Q: What does PBE+D3(BJ) give for an isolated sheet of TaSSe in P2$_{1}$/m (5-layer)?
A: The electronic density of states near the Fermi level (within about 0.2 eV) is 0.478 states/eV per atom.

Q: What does DFT-LDA give for Pt2GeSi in Pmc21?
A: The electronic density of states near the Fermi level (within about 0.2 eV) is 0.245 states/eV per atom.

Q: What does r²SCAN+SOC give for the (0001) surface of Li$_{2}$AuP in P6$_{3}$/mmc (15.6 Å thick film)?
A: The electronic density of states near the Fermi level (within about 0.2 eV) is 0.074 states/eV per atom.

Task: estimate the DFT (PBEsol) result for Zr$_{5}$C$_{2}$N$_{3}$ in C2/m.
Answer: electronic density of states near the Fermi level (within about 0.2 eV) 0.275 states/eV per atom

Task: estimate the DFT (PBE) result for the (11$\bar{2}$0) surface of TaWCO in P3m1 (7.6 Å thick film).
Answer: electronic density of states near the Fermi level (within about 0.2 eV) 0.432 states/eV per atom

Q: What does DFT (PBEsol) give for the (100) surface of LaCo$_{2}$B$_{2}$ in I4/mmm (3.6 Å thick film)?
A: The electronic density of states near the Fermi level (within about 0.2 eV) is 0.484 states/eV per atom.

Q: What does rSCAN give for a (110) film of WGeSi (about 9 Å thick)?
A: The electronic density of states near the Fermi level (within about 0.2 eV) is 0.547 states/eV per atom.

Task: estimate the r²SCAN+rVV10 result for TaSn$_{2}$S$_{5}$Se in Cm.
Answer: electronic density of states near the Fermi level (within about 0.2 eV) 0.204 states/eV per atom

Task: estimate the DFT (PBEsol) result for the (010) surface of Ni3AgZn4 in Cmmm (12.0 Å film).
Answer: electronic density of states near the Fermi level (within about 0.2 eV) 0.426 states/eV per atom

Q: What does DFT-LDA give for the (10$\bar{1}$1) surface of D019 Mg$_{0.75}$Cd$_{0.25}$ (3.7 Å thick film) (remark: doubtful)?
A: The electronic density of states near the Fermi level (within about 0.2 eV) is 0.744 states/eV per atom.

Q: What does DFT-LDA give for an isolated sheet of NbWSe$_{4}$ in Cm (2-layer)?
A: The electronic density of states near the Fermi level (within about 0.2 eV) is 0.530 states/eV per atom.

Q: What does DFT (PBEsol) give for the (110) surface of CoAu in P4/mmm (9.8 Å thick film)?
A: The electronic density of states near the Fermi level (within about 0.2 eV) is 1.478 states/eV per atom, the spin polarisation of the electronic states near the Fermi level is -80.36 % and the largest local magnetic moment (spin contribution) is 1.881 μB.